With PBEsol on HSE06 geometries, we obtain for the Cr(Ti) defect in antiferrodistortive strontium titanate (charge +1, spin 1/2, about C1 symmetry, nucleus: Sr with 12 O at 2.65 to 2.95 Å, 3.31 Å from the atom with the most spin) (remark: some of the distortion may be the host's own; the isotropic part lacks core polarization) a ⁸⁷Sr Fermi contact constant a of -0.60 MHz and an axial part (A∥ − A_iso)/2 of the ⁸⁷Sr hyperfine interaction of -0.16 MHz. With PBEsol on HSE06 geometries, we obtain for the (Sr(Hf) + Ta(Hf)) complex in baddeleyite-type hafnium oxide (charge 0, spin 1/2, about C1 symmetry, nucleus: Sr with 7 O at 2.32 to 2.47 Å, part of the defect, 2.37 Å from the atom with the most spin) (remark: the isotropic part lacks core polarization) a ⁸⁷Sr Fermi contact constant a of -13.3 MHz and an axial part (A∥ − A_iso)/2 of the ⁸⁷Sr hyperfine interaction of -5.84 MHz.